Tl/ZnSe(001); r²SCAN; interface energy E<sub>int</sub>: 0.18 J/m2